Simulation summary

Calculations on TlNO3 in R3m with MACE-MPA-0 (machine-learned potential) (remark: doubtful: it relaxed to a cell whose proportions differ from the given one's by over 8%) yield an elastic stiffness constant C44 of 5.21 GPa, a νH of 0.365, a longitudinal acoustic velocity (polycrystalline average) of 2.432 km/s, a vt (polycrystal) of 1.122 km/s and a θD from the mean sound velocity of 141.0 K. Calculations on Zn₂Hg₂SnTe₅ in R3m with PET-MAD-S 1.6 (machine-learned potential) yield an elastic stiffness constant C44 of 6.40 GPa, a νH of 0.366, a longitudinal acoustic velocity (polycrystalline average) of 2.886 km/s, a vt (polycrystal) of 1.327 km/s and a θD from the mean sound velocity of 137.2 K. With GFN1-xTB (tight binding), we obtain for Al₆PAs₅ in P-4m2 an elastic stiffness constant C44 of 39.47 GPa, a νH of 0.311, a HV (empirical estimate) of 4.424 GPa, a longitudinal acoustic velocity (polycrystalline average) of 5.422 km/s, a vt (polycrystal) of 2.839 km/s and a θD from the mean sound velocity of 339.5 K. With HSE, we obtain for PbNiRuCd in F-43m an elastic stiffness constant C44 of 64.29 GPa and a νH of 0.395. Calculations on KGeSb in P3m1 with PET-MAD-S 1.6+D3(BJ) (machine-learned potential) yield an elastic stiffness constant C44 of 17.91 GPa, a νH of 0.260, a longitudinal acoustic velocity (polycrystalline average) of 3.558 km/s, a vt (polycrystal) of 2.027 km/s and a θD from the mean sound velocity of 213.6 K. Calculations on NiWTi₂ in P4/mmm with EAM (force field) yield an elastic stiffness constant C44 of 97.13 GPa, a νH of 0.324, a longitudinal acoustic velocity (polycrystalline average) of 5.259 km/s, a vt (polycrystal) of 2.683 km/s and a θD from the mean sound velocity of 358.3 K. Calculations on TaZr₅Si₄ in P4/m with PET-OMAD-S (machine-learned potential) yield an elastic stiffness constant C44 of 92.34 GPa, a νH of 0.254, a longitudinal acoustic velocity (polycrystalline average) of 5.783 km/s, a vt (polycrystal) of 3.323 km/s and a θD from the mean sound velocity of 421.4 K. Calculations on CuMgBa₂ in R3m with MACE-MPA-0 (machine-learned potential) yield an elastic stiffness constant C44 of 5.41 GPa, a νH of 0.261, a longitudinal acoustic velocity (polycrystalline average) of 2.194 km/s, a vt (polycrystal) of 1.248 km/s and a θD from the mean sound velocity of 119.1 K. Calculations on ZnAu₃W₂ in P4/mmm with PET-OMat-S (machine-learned potential) yield an elastic stiffness constant C44 of 67.19 GPa, a νH of 0.383, a longitudinal acoustic velocity (polycrystalline average) of 3.637 km/s, a vt (polycrystal) of 1.586 km/s and a θD from the mean sound velocity of 209.7 K. With PET-OMat-S (machine-learned potential), we obtain for TiNb3C2N2 in P4/mmm an elastic stiffness constant C44 of 118.2 GPa, a νH of 0.274, a longitudinal acoustic velocity (polycrystalline average) of 8.158 km/s, a vt (polycrystal) of 4.553 km/s and a θD from the mean sound velocity of 679.8 K. Calculations on Sc₄AsS₄ in I4/m with SevenNet-0 (machine-learned potential) yield an elastic stiffness constant C44 of 29.19 GPa, a νH of 0.295, a longitudinal acoustic velocity (polycrystalline average) of 5.904 km/s, a vt (polycrystal) of 3.182 km/s and a θD from the mean sound velocity of 386.5 K. Calculations on AlZnPSe in R3m with PET-OMat-S (machine-learned potential) yield an elastic stiffness constant C44 of 33.29 GPa, a νH of 0.267, a longitudinal acoustic velocity (polycrystalline average) of 5.570 km/s, a vt (polycrystal) of 3.140 km/s and a θD from the mean sound velocity of 370.9 K. Calculations on BeHg3S4 in P-43m with GGA-PBEsol yield an elastic stiffness constant C44 of 32.22 GPa, a νH of 0.348, a longitudinal acoustic velocity (polycrystalline average) of 3.761 km/s, a vt (polycrystal) of 1.815 km/s and a θD from the mean sound velocity of 216.5 K. Calculations on Pb₂Si in I-4m2 with PET-OMat-S (machine-learned potential) yield an elastic stiffness constant C44 of 10.80 GPa, a νH of 0.366, a longitudinal acoustic velocity (polycrystalline average) of 2.666 km/s, a vt (polycrystal) of 1.226 km/s and a θD from the mean sound velocity of 125.8 K. Calculations on LiGeP in R3m with PET-OMAD-S (machine-learned potential) yield an elastic stiffness constant C44 of 21.79 GPa, a νH of 0.226, a longitudinal acoustic velocity (polycrystalline average) of 4.979 km/s, a vt (polycrystal) of 2.962 km/s and a θD from the mean sound velocity of 372.6 K. Calculations on Hg₃SSe₂ in I-4m2 with PET-OMat-S (machine-learned potential) yield an elastic stiffness constant C44 of 22.67 GPa, a νH of 0.342, a longitudinal acoustic velocity (polycrystalline average) of 2.915 km/s, a vt (polycrystal) of 1.428 km/s and a θD from the mean sound velocity of 154.5 K.